1. amorphous P13Te65Se22: r2SCAN with HSE06's shift (remark: a learned potential made the glass; this method failed a lab check: Tauc gap, between like materials) calculated Tauc gap 0.636 eV
2. non-crystalline silicon magnesium strontium boron oxynitride (Mg/(Si+Mg+Sr+B) = 0.29, Sr/(Si+Mg+Sr+B) = 0.12, B/(Si+Mg+Sr+B) = 0.05, N/(N+O) = 0.25): r2SCAN with HSE06's shift (remark: a learned potential made the glass) calculated Tauc gap 5.340 eV, refractive index at 633 nm 1.699
3. non-crystalline Zr<sub>0.47</sub>La<sub>0.28</sub>Y<sub>0.25</sub>O<sub>1.735</sub>: r2SCAN with HSE06's shift (remark: a learned potential made the glass) calculated Tauc gap 5.202 eV, refractive index at 633 nm 2.100
4. non-crystalline lanthanum zirconium oxynitride (Zr/(La+Zr) = 0.47, N/(N+O) = 0.25): r2SCAN with HSE06's shift (remark: a learned potential made the glass) calculated Tauc gap 3.431 eV, refractive index at 633 nm 2.304
5. amorphous Hf81Si10Zr9 oxide: r2SCAN with HSE06's shift (remark: a learned potential made the glass) calculated Tauc gap 5.453 eV, refractive index at 633 nm 2.062
6. amorphous Ta79La21 oxide: r2SCAN with HSE06's shift (remark: a learned potential made the glass) calculated Tauc gap 4.868 eV, refractive index at 633 nm 2.082
7. non-crystalline Ge<sub>0.05</sub>As<sub>0.23</sub>Se<sub>0.72</sub>: r2SCAN with HSE06's shift (remark: a learned potential made the glass; this method failed a lab check: Tauc gap, between like materials) calculated Tauc gap 1.576 eV
8. non-crystalline silicon calcium oxynitride (Ca/(Si+Ca) = 0.25, N/(N+O) = 0.32): r2SCAN with HSE06's shift (remark: a learned potential made the glass) calculated Tauc gap 5.479 eV, refractive index at 633 nm 1.725
9. non-crystalline Hf<sub>0.64</sub>Ba<sub>0.36</sub>O<sub>1.64</sub>: r2SCAN with HSE06's shift (remark: a learned potential made the glass) calculated Tauc gap 5.331 eV, refractive index at 633 nm 1.973
10. non-crystalline Ge<sub>0.27</sub>As<sub>0.12</sub>Se<sub>0.61</sub>: r2SCAN with HSE06's shift (remark: a learned potential made the glass; this method failed a lab check: Tauc gap, between like materials) calculated Tauc gap 1.469 eV
11. non-crystalline Al<sub>0.72</sub>Ti<sub>0.15</sub>Te<sub>0.13</sub>O<sub>1.64</sub>: r2SCAN with HSE06's shift (remark: a learned potential made the glass) calculated Tauc gap 4.311 eV, refractive index at 633 nm 1.867
12. non-crystalline Ge<sub>0.42</sub>Se<sub>0.23</sub>S<sub>0.35</sub>: r2SCAN with HSE06's shift (remark: a learned potential made the glass; this method failed a lab check: Tauc gap, between like materials) calculated Tauc gap 1.437 eV
13. non-crystalline Si<sub>0.59</sub>P<sub>0.24</sub>Sr<sub>0.17</sub>O<sub>1.95</sub>: r2SCAN with HSE06's shift (remark: a learned potential made the glass) calculated Tauc gap 7.096 eV, refractive index at 633 nm 1.519
14. non-crystalline Ge<sub>0.22</sub>Se<sub>0.78</sub>: r2SCAN with HSE06's shift (remark: a learned potential made the glass; this method failed a lab check: Tauc gap, between like materials) calculated Tauc gap 1.781 eV
15. non-crystalline Ge<sub>0.07</sub>Sb<sub>0.1</sub>Se<sub>0.83</sub>: r2SCAN with HSE06's shift (remark: a learned potential made the glass; this method failed a lab check: Tauc gap, between like materials) calculated Tauc gap 1.390 eV
16. amorphous Ta90Lu10 oxide: r2SCAN with HSE06's shift (remark: a learned potential made the glass) calculated Tauc gap 4.629 eV, refractive index at 633 nm 2.109